## ordered Mg2In2.5Al0.5 (P4/m), (121)-oriented surface
r2SCAN meta-GGA results
γ_surf: 0.49 J m-2

## Hf2Ta2Al3 (P6/mmm), (21-30)-oriented surface
r2SCAN meta-GGA results
γ_surf: 2.27 J m-2

## ScFeCo2 (Fm-3m), (111)-oriented surface
r2SCAN meta-GGA results
γ_surf: 2.16 J m-2

## Pt5B2 (C2/c), (100)-oriented surface
r2SCAN meta-GGA results
γ_surf: 1.39 J m-2

## Ni3O(OH)4 (Pnma), (100)-oriented surface
r2SCAN+U results
γ_surf: 0.34 J m-2

## K3AsSe3 (P213), (301)-oriented surface
r2SCAN+rVV10 results
remark: perhaps lowered by a distortion
γ_surf: 0.36 J m-2

## Al4C2SeS (P3m1), (01-13) surface
r2SCAN meta-GGA results
γ_surf: 0.88 J m-2

## CaIn2O4 (Fd-3m), (100)-oriented surface
r2SCAN meta-GGA results
remark: may be polar
γ_surf: 1.61 J m-2

## La2Ni4ZnSi3 (P-4m2), (103)-oriented surface, no spin
r2SCAN meta-GGA results
γ_surf: 1.32 J m-2

## Na3AlF6 (P21/c), (10-2)-oriented surface
r2SCAN+rVV10 results
remark: perhaps lowered by a distortion
γ_surf: 0.65 J m-2

## EuY2O4 (Fd-3m), (111)-oriented surface
r2SCAN meta-GGA results
γ_surf: 1.18 J m-2

## SrMg2Sb2 (P-3m1), (10-12)-oriented surface
r2SCAN+rVV10 results
γ_surf: 0.73 J m-2